Computed values

Formula & Symmetry & Method & Result \\
\hline
Ba5Si2N6 & P212121 & r²SCAN & density 5.60 g/cm³; energy above competing phases 1 meV/atom; cohesive energy 4.80 eV/atom \\
monoclinic CaGe(PO$_4$)$_2$ & C2/c & r²SCAN & density 3.63 g/cm³; energy above competing phases -6 meV/atom; cohesive energy 5.48 eV/atom \\
wolframite-type InNbO$_4$ & - & r²SCAN & density 6.22 g/cm³; energy above competing phases -54 meV/atom; cohesive energy 5.85 eV/atom \\
tetragonal In$_2$TeS$_4$ & P4$_2$/mcm & r²SCAN & density 4.03 g/cm³; energy above competing phases 57 meV/atom; cohesive energy 3.19 eV/atom \\
tetragonal Rb$_4$Mn$_3$F$_{10}$ & I4/mmm & r²SCAN+U & density 4.17 g/cm³; energy above competing phases 0 meV/atom \\
rhombohedral PdRhO$_2$ & R$\bar{3}$m & r²SCAN & density 8.32 g/cm³; energy above competing phases -19 meV/atom; cohesive energy 4.53 eV/atom; states at Fermi level 0.15 per eV per atom \\
AcIr2In2 & P4/nmm & r²SCAN & density 12.18 g/cm³; energy above competing phases 61 meV/atom; cohesive energy 5.02 eV/atom; states at Fermi level 0.41 per eV per atom \\
monoclinic UMnZn$_2$ & P2$_1$/m & r²SCAN & density 10.84 g/cm³; energy above competing phases 47 meV/atom; cohesive energy 3.00 eV/atom; states at Fermi level 0.53 per eV per atom \\